Computed values

Within HSE06-D3//r2SCAN+rVV10, GaMe3 adsorbed on bare Ge(100), with buckled dimers (p(2×2)) (coverage 0.78 per nm², intact) (remark: the same calculation in r2SCAN+rVV10 missed its lab check; distant slab atoms move, so it may depend on the cell's size; at best metastable, as a reacted form is lower in r2SCAN+rVV10) is found to have an adsorption energy (negative if bound) of -0.60 eV.
H interstitial in amorphous In-Ga-Sn-O (In:Ga:Sn = 4:1:1) (charge +1, as a hydroxyl whose O is bonded to In at 2.21 Å, In at 2.22 Å, In at 2.35 Å, with the next O 1.75 Å from H) was studied in r2SCAN (remark: a learned potential made the glass; this method's wavenumbers just missed their lab check), where its harmonic O-H stretch wavenumber equals 3203 cm-1, its O-H bond length equals 0.990 Å and its Bader charge of H equals 0.62 e.
An O atom (bonded to 1 In, 1 Ga and 1 Zn; 2.76 Å from the defect) at interstitial H (charge +1; as a hydroxyl; nearest metals Zn at 2.4 Å, Zn at 2.4 Å, In at 2.7 Å, In at 3.4 Å and Ga at 3.5 Å) in a-InGaZnO (In:Ga:Zn = 2:2:1) was studied in r2SCAN (remark: such values missed their lab check; a learned potential made the glass), where its quadrupole coupling C_Q of ¹⁷O equals 4.88 MHz and its field-gradient asymmetry η equals 0.12.
MgO in the rock-salt structure with Be occupying 2 of the 16 Mg sites in the cell (one quasi-random cell, stress-free, space group Cm, pseudocubic axes a ≤ b ≤ c, single domain at 0 K and fixed strain) was studied in r2SCAN+rVV10 with PBEsol's Born charges and ε∞ (remark: this method missed its lab check; r2SCAN+rVV10 misses the rise in permittivity seen in real (Be,Mg)O films), where its mean static permittivity equals 9.70, its static permittivity along a equals 9.44, its static permittivity along b equals 9.44 and its static permittivity along c equals 10.2.